DFT results

| Crystal | Symmetry | Theory | Result |
|---|---|---|---|
| Ag5Au | #189 | DFT-r2SCAN | formation energy from the elements -0.04 eV/atom |
| Ba2Au3Al5 | #72 | DFT-r2SCAN | mean Ba Bader volume 25.4 Å3; mean Au Bader volume 34.1 Å3; mean Al Bader volume 15.1 Å3 |